DFT results

With r2SCAN, we obtain for amorphous Zr63Ti24Al13 (remark: a learned potential made the glass; this method failed its lab check) a κ$_{tot}$ at 100 K of 1.97 W/m-K, a κ$_{tot}$ at 150 K of 2.79 W/m-K, a κ$_{tot}$ at 200 K of 3.59 W/m-K, a κ$_{tot}$ at 250 K of 4.38 W/m-K, a κ$_{tot}$ at 400 K of 6.75 W/m-K and a κ$_{tot}$ at 500 K of 8.33 W/m-K. Calculations on amorphous Ir39Ti33Zr28 with r2SCAN (remark: a learned potential made the glass; this method failed its lab check) yield a κ$_{tot}$ at 600 K of 8.27 W/m-K. Calculations on molybdenum-tantalum-silicon metallic glass (52 at.% Mo, 26 at.% Ta and 22 at.% Si) with r2SCAN (remark: a learned potential made the glass; this method failed its lab check) yield a κ$_{tot}$ at 100 K of 1.97 W/m-K, a κ$_{tot}$ at 150 K of 2.81 W/m-K, a κ$_{tot}$ at 200 K of 3.61 W/m-K, a κ$_{tot}$ at 250 K of 4.40 W/m-K, a κ$_{tot}$ at 400 K of 6.81 W/m-K and a κ$_{tot}$ at 500 K of 8.46 W/m-K. Calculations on nickel-molybdenum-boron metallic glass (50 at.% Ni, 17 at.% Mo and 33 at.% B) with r2SCAN (remark: a learned potential made the glass; this method failed its lab check) yield a κ$_{tot}$ at 100 K of 2.08 W/m-K, a κ$_{tot}$ at 150 K of 2.98 W/m-K, a κ$_{tot}$ at 200 K of 3.81 W/m-K, a κ$_{tot}$ at 250 K of 4.60 W/m-K, a κ$_{tot}$ at 400 K of 6.92 W/m-K and a κ$_{tot}$ at 500 K of 8.47 W/m-K. Calculations on amorphous zirconium-palladium-nitrogen (66 at.% Zr, 21 at.% Pd and 13 at.% N) with r2SCAN (remark: a learned potential made the glass; this method failed its lab check) yield a κ$_{tot}$ at 600 K of 8.22 W/m-K. Calculations on Mg$_{7}$Ga$_{2}$Zn metallic glass with r2SCAN (remark: a learned potential made the glass; this method failed its lab check) yield a κ$_{tot}$ at 100 K of 3.95 W/m-K, a κ$_{tot}$ at 150 K of 5.79 W/m-K, a κ$_{tot}$ at 200 K of 7.57 W/m-K, a κ$_{tot}$ at 250 K of 9.32 W/m-K, a κ$_{tot}$ at 400 K of 14.5 W/m-K and a κ$_{tot}$ at 500 K of 18.1 W/m-K. Calculations on tungsten-titanium-silicon metallic glass (70 at.% W, 11 at.% Ti and 19 at.% Si) with r2SCAN (remark: a learned potential made the glass; some cells are partly ordered; this method failed its lab check) yield a κ$_{tot}$ at 600 K of 9.09 W/m-K. Calculations on titanium-zirconium-silicon-boron metallic glass (37 at.% Ti, 27 at.% Zr, 16 at.% Si and 20 at.% B) with r2SCAN (remark: a learned potential made the glass; this method failed its lab check) yield a κ$_{tot}$ at 600 K of 7.59 W/m-K. With r2SCAN, we obtain for amorphous Ta75P25 (remark: a learned potential made the glass; this method failed its lab check) a κ$_{tot}$ at 600 K of 8.59 W/m-K. With r2SCAN, we obtain for zirconium-copper metallic glass (54 at.% Zr and 46 at.% Cu) (remark: a learned potential made the glass; this method failed its lab check) a κ$_{tot}$ at 100 K of 1.94 W/m-K, a κ$_{tot}$ at 150 K of 2.74 W/m-K, a κ$_{tot}$ at 200 K of 3.51 W/m-K, a κ$_{tot}$ at 250 K of 4.27 W/m-K, a κ$_{tot}$ at 400 K of 6.56 W/m-K and a κ$_{tot}$ at 500 K of 8.11 W/m-K. Calculations on a-Ta$_{3}$Si$_{2}$ with r2SCAN (remark: a learned potential made the glass; this method failed its lab check) yield a κ$_{tot}$ at 100 K of 1.63 W/m-K, a κ$_{tot}$ at 150 K of 2.30 W/m-K, a κ$_{tot}$ at 200 K of 2.95 W/m-K, a κ$_{tot}$ at 250 K of 3.59 W/m-K, a κ$_{tot}$ at 400 K of 5.52 W/m-K and a κ$_{tot}$ at 500 K of 6.83 W/m-K. With r2SCAN, we obtain for zirconium-tungsten-silicon metallic glass (67 at.% Zr, 28 at.% W and 5 at.% Si) (remark: a learned potential made the glass; this method failed its lab check) a κ$_{tot}$ at 100 K of 2.03 W/m-K, a κ$_{tot}$ at 150 K of 2.87 W/m-K, a κ$_{tot}$ at 200 K of 3.69 W/m-K, a κ$_{tot}$ at 250 K of 4.52 W/m-K, a κ$_{tot}$ at 400 K of 7.01 W/m-K and a κ$_{tot}$ at 500 K of 8.70 W/m-K. Calculations on molybdenum-tungsten metallic glass (51 at.% Mo and 49 at.% W) with r2SCAN (remark: a learned potential made the glass; some cells are partly ordered; this method failed its lab check) yield a κ$_{tot}$ at 600 K of 13.7 W/m-K. Calculations on tantalum-copper metallic glass (62 at.% Ta and 38 at.% Cu) with r2SCAN (remark: a learned potential made the glass; some cells are partly ordered; this method failed its lab check) yield a κ$_{tot}$ at 100 K of 2.05 W/m-K, a κ$_{tot}$ at 150 K of 2.89 W/m-K, a κ$_{tot}$ at 200 K of 3.70 W/m-K, a κ$_{tot}$ at 250 K of 4.50 W/m-K, a κ$_{tot}$ at 400 K of 6.87 W/m-K and a κ$_{tot}$ at 500 K of 8.45 W/m-K. Calculations on zirconium-tungsten-silicon metallic glass (67 at.% Zr, 21 at.% W and 12 at.% Si) with r2SCAN (remark: a learned potential made the glass; this method failed its lab check) yield a κ$_{tot}$ at 100 K of 1.95 W/m-K, a κ$_{tot}$ at 150 K of 2.77 W/m-K, a κ$_{tot}$ at 200 K of 3.55 W/m-K, a κ$_{tot}$ at 250 K of 4.31 W/m-K, a κ$_{tot}$ at 400 K of 6.61 W/m-K and a κ$_{tot}$ at 500 K of 8.16 W/m-K. Calculations on molybdenum-yttrium-zirconium-aluminum metallic glass (51 at.% Mo, 20 at.% Y, 17 at.% Zr and 12 at.% Al) with r2SCAN (remark: a learned potential made the glass; this method failed its lab check) yield a κ$_{tot}$ at 600 K of 9.73 W/m-K. Calculations on zirconium-nickel metallic glass (62 at.% Zr and 38 at.% Ni) with r2SCAN (remark: a learned potential made the glass; this method failed its lab check) yield a κ$_{tot}$ at 600 K of 9.43 W/m-K. Calculations on amorphous Zr77P23 with r2SCAN (remark: a learned potential made the glass; this method failed its lab check) yield a κ$_{tot}$ at 100 K of 1.73 W/m-K, a κ$_{tot}$ at 150 K of 2.43 W/m-K, a κ$_{tot}$ at 200 K of 3.11 W/m-K, a κ$_{tot}$ at 250 K of 3.78 W/m-K, a κ$_{tot}$ at 400 K of 5.79 W/m-K and a κ$_{tot}$ at 500 K of 7.16 W/m-K. With r2SCAN, we obtain for amorphous Zr79B13Si8 (remark: a learned potential made the glass; this method failed its lab check) a κ$_{tot}$ at 600 K of 9.05 W/m-K. Calculations on amorphous nickel-zirconium-nitrogen (54 at.% Ni, 19 at.% Zr and 27 at.% N) with r2SCAN (remark: a learned potential made the glass; the alloy has partly unmixed; this method failed its lab check) yield a κ$_{tot}$ at 600 K of 6.56 W/m-K. With r2SCAN, we obtain for titanium-zirconium-aluminum metallic glass (56 at.% Ti, 32 at.% Zr and 12 at.% Al) (remark: a learned potential made the glass; some cells are partly ordered; this method failed its lab check) a κ$_{tot}$ at 100 K of 1.87 W/m-K, a κ$_{tot}$ at 150 K of 2.63 W/m-K, a κ$_{tot}$ at 200 K of 3.36 W/m-K, a κ$_{tot}$ at 250 K of 4.09 W/m-K, a κ$_{tot}$ at 400 K of 6.28 W/m-K and a κ$_{tot}$ at 500 K of 7.76 W/m-K. With r2SCAN, we obtain for amorphous W76Mo24 (remark: a learned potential made the glass; some cells are partly ordered; this method failed its lab check) a κ$_{tot}$ at 600 K of 12.7 W/m-K. Calculations on amorphous W58B27Ta15 with r2SCAN (remark: a learned potential made the glass; this method failed its lab check) yield a κ$_{tot}$ at 600 K of 9.33 W/m-K. With r2SCAN, we obtain for amorphous W70B18Nb12 (remark: a learned potential made the glass; this method failed its lab check) a κ$_{tot}$ at 600 K of 10.1 W/m-K. Calculations on tantalum-niobium-aluminum metallic glass (59 at.% Ta, 23 at.% Nb and 18 at.% Al) with r2SCAN (remark: a learned potential made the glass; some cells are partly ordered; this method failed its lab check) yield a κ$_{tot}$ at 100 K of 2.02 W/m-K, a κ$_{tot}$ at 150 K of 2.89 W/m-K, a κ$_{tot}$ at 200 K of 3.74 W/m-K, a κ$_{tot}$ at 250 K of 4.59 W/m-K, a κ$_{tot}$ at 400 K of 7.14 W/m-K and a κ$_{tot}$ at 500 K of 8.84 W/m-K. Calculations on amorphous Mo79W21 with r2SCAN (remark: a learned potential made the glass; some cells are partly ordered; this method failed its lab check) yield a κ$_{tot}$ at 100 K of 2.96 W/m-K, a κ$_{tot}$ at 150 K of 4.25 W/m-K, a κ$_{tot}$ at 200 K of 5.50 W/m-K, a κ$_{tot}$ at 250 K of 6.72 W/m-K, a κ$_{tot}$ at 400 K of 10.4 W/m-K and a κ$_{tot}$ at 500 K of 12.8 W/m-K. With r2SCAN, we obtain for zirconium-copper metallic glass (67 at.% Zr and 33 at.% Cu) (remark: a learned potential made the glass; this method failed its lab check) a κ$_{tot}$ at 600 K of 9.98 W/m-K. Calculations on zirconium-lanthanum-boron metallic glass (67 at.% Zr, 14 at.% La and 19 at.% B) with r2SCAN (remark: a learned potential made the glass; this method failed its lab check) yield a κ$_{tot}$ at 600 K of 9.24 W/m-K. With r2SCAN, we obtain for zirconium-tungsten metallic glass (61 at.% Zr and 39 at.% W) (remark: a learned potential made the glass; some cells are partly ordered; this method failed its lab check) a κ$_{tot}$ at 600 K of 10.8 W/m-K. With r2SCAN, we obtain for amorphous Ti53Zr47 (remark: a learned potential made the glass; some cells are partly ordered; this method failed its lab check) a κ$_{tot}$ at 600 K of 9.87 W/m-K. With r2SCAN, we obtain for Ta$_{4}$P metallic glass (remark: a learned potential made the glass; this method failed its lab check) a κ$_{tot}$ at 100 K of 1.68 W/m-K, a κ$_{tot}$ at 150 K of 2.37 W/m-K, a κ$_{tot}$ at 200 K of 3.04 W/m-K, a κ$_{tot}$ at 250 K of 3.71 W/m-K, a κ$_{tot}$ at 400 K of 5.79 W/m-K and a κ$_{tot}$ at 500 K of 7.22 W/m-K. Calculations on palladium-copper-silicon metallic glass (81 at.% Pd, 5 at.% Cu and 14 at.% Si) with r2SCAN (remark: a learned potential made the glass; this method failed its lab check) yield a κ$_{tot}$ at 100 K of 3.52 W/m-K, a κ$_{tot}$ at 150 K of 5.05 W/m-K, a κ$_{tot}$ at 200 K of 6.50 W/m-K, a κ$_{tot}$ at 250 K of 7.92 W/m-K, a κ$_{tot}$ at 400 K of 12.1 W/m-K and a κ$_{tot}$ at 500 K of 14.8 W/m-K.